crystal; space group; method; remark; result; experimental value
HfNbMn4; No. 186; DFT (PBEsol); -; "volumetric mass density 10.36 g/cm³; decomposition energy ΔEd (compound minus competing phases) 6 meV atom⁻¹; N(EF) 1.51 per eV per atom"; -
Ag2ZrGa; Fm-3m; DFT (r2SCAN); -; heat of formation -0.10 eV per atom; -
InAlSe2S; Cc; r2SCAN+rVV10; -; heat of formation -0.91 eV per atom; -
Hg3AsS4Cl; No. 186; r2SCAN+rVV10; -; average volume per atom 24.1 A^3/atom; -
Ta5Ge; Pm; DFT (r2SCAN); -; net magnetization 0.00 Bohr magnetons per atom; -
Co2Ni3; No. 139; DFT (r2SCAN); -; "volumetric mass density 9.22 g/cm³; decomposition energy ΔEd (compound minus competing phases) 8 meV atom⁻¹; crystal binding energy relative to isolated atoms 4.69 eV per atom; N(EF) 0.73 per eV per atom"; Co0.4Ni0.6 (alloy, Fm-3m): density = 9 g/cm³ (film, electrodeposited)
Ga2IrO5; No. 166; DFT (r2SCAN); the magnetic order is undecided; net magnetization 0.03 Bohr magnetons per atom; -
GaBN2; No. 4; DFT (r2SCAN); -; "volumetric mass density 4.83 g/cm³; decomposition energy ΔEd (compound minus competing phases) 254 meV atom⁻¹; crystal binding energy relative to isolated atoms 5.41 eV per atom"; -
ScCo2Pt; R-3m; DFT (r2SCAN); the magnetic order is undecided; net magnetization 0.00 Bohr magnetons per atom; -
Ba3RuP3; P-1; DFT (r2SCAN); -; average volume per atom 30.2 A^3/atom; -
HfCu23Al8; No. 225; DFT (r2SCAN); -; average volume per atom 12.5 A^3/atom; -
CuGaO; No. 129; DFT (r2SCAN); -; net magnetization 0.00 Bohr magnetons per atom; -
Sb4Se5S; No. 2; r2SCAN+rVV10; -; heat of formation -0.26 eV per atom; -
W5AuBi; No. 6; DFT (r2SCAN); -; "volumetric mass density 16.71 g/cm³; decomposition energy ΔEd (compound minus competing phases) 57 meV atom⁻¹; crystal binding energy relative to isolated atoms 6.45 eV per atom; N(EF) 0.42 per eV per atom"; -
SrCu3O3; P6122; DFT (r2SCAN); -; net magnetization 0.14 Bohr magnetons per atom; -
ZrV2O5; No. 9; r2SCAN+U; -; heat of formation -2.98 eV per atom; -